Within r2SCAN+rVV10, a 2D sheet of monoclinic Hf2S8TiZr in P2/m (1 layer) is found to have a CBM depth below vacuum of 5.6 eV. S substituting for P in WP in I41md (1 in 18) was studied in PBE (remark: doubtful: it includes the strain energy of another functional's geometry), where its substitution energy equals 1.0 eV. Within PBEsol, Al substituting for Si (site 1 of 2) in 6R-CaSi2 in R-3m (6.25% Al) is found to have a lattice parameter along the a axis of 3.886 Å, a lattice parameter c of 29.72 Å, an avg. dopant–NN distance (3 neighbors) of 2.395 Å and a relative change in mean atomic volume of 1.274 %. The (110) surface of SnPbS2 in P4/mmm (11.7 Å film) was studied in PBE (remark: doubtful: it includes the strain energy of another functional's geometry), where its surface formation energy equals 0.1 J/m². Within PBEsol, trigonal Br6MgSn2 in P-31m is found to have an elastic stiffness coefficient c13 of 28.54 GPa, an elastic stiffness coefficient c33 of 44.29 GPa, an elastic stiffness coefficient c44 of 18.45 GPa, a ν (Hill average) of 0.353, a longitudinal wave velocity of the polycrystalline aggregate of 3.266 km/s and a transverse acoustic velocity vT in polycrystalline form of 1.558 km/s. monoclinic Bi4S6Sb4SeTe5 in Pm was studied in PBE+D3(BJ), where its electron effective mass equals 0.19 m₀. Within PBE, the (11-20) facet of rhombohedral Al4CoRu in R-3m (4.1 Å film) is found to have an average nearest-neighbor distance of 2.370 Å, a film thickness (nucleus to nucleus) of 2.307 Å and a minimum interatomic distance of 2.338 Å. The (001) facet of monoclinic MnMoO4 in P2/c (4.7 Å film) was studied in PBE (remark: not the ground state), where its maximum local spin moment equals 3.800 μB. NaCl-type CHf was studied in r2SCAN, where its electronic DOS in a window of about ±0.2 eV centered on the Fermi energy equals 0.118 states/eV per atom. Within LDA, a neutral As vacancy (site 1 of 2) in monoclinic As3Ga5P2 in Cm (30-atom cell, from the pure elements) (remark: doubtful: it includes the strain energy of another functional's geometry) is found to have a formation enthalpy of 3.5 eV. tetragonal BiSeTh in P4/nmm was studied in r2SCAN+rVV10, where its electronic DOS in a window of about ±0.2 eV centered on the Fermi energy equals 0.414 states/eV per atom. Within PBE, tetragonal Hf4N5Sc in I4/m is found to have a volume of 12 Å³/atom. In2Al3AsSb4 in R3m was studied in MACE-MPA-0 (machine-learned potential), where its elastic stiffness coefficient c44 equals 18.14 GPa. Within PBE+D3(BJ), Ga incorporated on the Sn sublattice in trigonal S4SnTi in P3m1 (1 in 4) is found to have a substitution energy of 0.5 eV. Within MACE-MPA-0 (machine-learned potential), neutral Ir on the Mo site in hexagonal IrMo in P-6m2 (36-atom cell, Mo-rich) is found to have a formation enthalpy of 0.2 eV. Within PBE+D3(BJ), a neutral S vacancy in 2H-MoS2 in P63/mmc (under +2% of biaxial strain in the (0001) plane, 24-atom cell) is found to have an average outward relaxation of the first-neighbor shell around the defect of -0.021 Å and a maximum change in position of a host atom of 0.045 Å. monoclinic CO6Si2 in C2 was studied in PBE, where its lattice parameter along the a axis equals 7.672 Å, its cell length b equals 4.881 Å and its lattice parameter c equals 5.142 Å. The (110) facet of tetragonal HfMgN2 in I-42d (6.9 Å film) was studied in HSE06@PBE, where its VBM depth below vacuum equals 4.6 eV. A neutral Te vacancy (next to 4 Bi and 2 Sb) in a sheet of BiSbSe2Te (20-atom cell) was studied in r2SCAN, where its E_vac − EF equals 4.9 eV. A (110) thin film of NiZn (about 8 Å thick, with Hg for the outermost Zn) was studied in MS2, where its E_vac − EF equals 4.6 eV. B substituting for C (site 2 of 2) in Si2CGe in P3m1 (12.5% B) was studied in GFN1-xTB (tight binding), where its electronic DOS in a window of about ±0.4 eV centered on the Fermi energy equals 0.089 states/eV per atom. monoclinic Fe2Ni3 in C2/m was studied in EAM (force field), where its G_VRH equals 83.71 GPa, its VRH-averaged elastic modulus E equals 218.4 GPa, its ν (Hill average) equals 0.304, its longitudinal wave velocity of the polycrystalline aggregate equals 5.746 km/s, its transverse acoustic velocity vT in polycrystalline form equals 3.048 km/s and its θD^el equals 461.6 K. Within LDA, the (110) surface of chalcopyrite CuGaS2 in I-42d (9.5 Å film) (remark: doubtful: it includes the strain energy of another functional's geometry) is found to have a surface formation energy of 0.8 J/m². A 2D sheet of hexagonal BiClTe in P63mc (2 layers) was studied in RPBE+D3 (remark: doubtful), where its VBM depth below vacuum equals 6.8 eV. Within PBE0, the (010) facet of orthorhombic BaH2 in Pnma (8.2 Å film) is found to have a calculated minimum direct energy gap of 4.055 eV. Within PET-OMat-S (machine-learned potential), the (010) surface of Ga2Al3Sb5 in Cm (8.8 Å film) is found to have a surface formation energy of 0.5 J/m². Within LDA, a sheet of SnSb2Se2Te2 in R3m (2 layers) is found to have a cleavage energy Ecl of 0.4 J/m². A neutral Cd vacancy in wurtzite CdS in P63mc (36-atom cell) was studied in PBE (remark: doubtful: the moment doesn't fit the electron count, so bands are partly filled on this k-mesh), where its total magnetic moment per cell equals 0.696 μB and its maximum local spin moment equals 0.084 μB. Sr incorporated on the Ca sublattice in tetragonal CaN2 in I4/mmm (1 in 8) was studied in PET-OMAD-S (machine-learned potential), where its substitution energy equals 0.2 eV. The (10-10) facet of trigonal MnSe2Zn in P-3m1 (13.0 Å film) was studied in LDA, where its electronic DOS in a window of about ±0.2 eV centered on the Fermi energy equals 0.236 states/eV per atom, its spin polarization near the Fermi level equals -6.22 % and its maximum local spin moment equals 4.538 μB. Within LAK, half-Heusler PdSbY in F-43m is found to have a calculated largest eigenvalue gap in the neighborhood of the Fermi level of 0.406 eV and a calculated highest occupied to lowest unoccupied eigenvalue gap of 0.406 eV. The (010) facet of monoclinic AlGaLi2O4 in C2/m (4.3 Å film) was studied in LDA, where its CBM depth below vacuum equals 3.8 eV.